Calculated properties

Formula  Space group  Method  Color coordinate L*  CIE 1976 a* coordinate  Color parameter b*  CIE 1976 a,b chroma
CaAu6In5  C2/m  r2SCAN  89  0.00  2  2
SrPd2  P63/mmc  r2SCAN  77  0.00  2  2
TaV5  P63/mmc  r2SCAN  85  -3  5  6
hexagonal La<sub>2</sub>Mg<sub>6</sub>Sn<sub>3</sub>  P-62m  r2SCAN  80  7  -3  7
orthorhombic LaZn<sub>3</sub>  Pmmn  r2SCAN  81  -1  0.00  1
hexagonal BaSrCu<sub>4</sub>Si<sub>2</sub>  P-6m2  r2SCAN  77  3  11  12
TiPt  Cmcm  r2SCAN  77  3  2  4
rhombohedral La<sub>2</sub>RuAl<sub>3</sub>  R-3m  r2SCAN  81  0.00  4  4
Mg2AuGa2  C2/m  r2SCAN  85  -1  -2  2
tetragonal Ba<sub>2</sub>Pt<sub>4</sub>CuZn<sub>3</sub>  P-4m2  r2SCAN  75  5  2  5
Ag5GaAl2  Pbam  r2SCAN  88  0.00  0.00  0.00
monoclinic KTlTe<sub>5</sub>  Cm  r²SCAN+rVV10  75  -1  -1  1
RbCd4As3  R-3m  r²SCAN+rVV10  64  6  -9  11
B20 NiSi  P213  r2SCAN  79  1  3  3
hexagonal Sc<sub>6</sub>FeS<sub>2</sub>  P-62m  r2SCAN  75  0.00  5  5
PtZnGa  Cm  r2SCAN  88  0.00  11  11
tetragonal ScZr<sub>2</sub>Au  P4mm  r2SCAN  81  4  6  7
TaRh9Sn2  P4/mmm  r2SCAN  83  0.00  0.00  0.00
tetragonal Y<sub>6</sub>MgZn  I4/mmm  r2SCAN  74  6  -4  7
Ca2Cu5Zn5  Pmmm  r2SCAN  89  0.00  16  16
monoclinic Ti<sub>6</sub>C<sub>3</sub>O<sub>2</sub>N  C2/m  r2SCAN  67  16  16  23
trigonal Y<sub>2</sub>PCl<sub>2</sub>  P-3m1  r²SCAN+rVV10  51  -9  -12  15
tetragonal YZr<sub>2</sub>InN  P4/mmm  r2SCAN  79  -3  -2  3
Zr4Pt2In5  P2/m  r2SCAN  79  0.00  2  2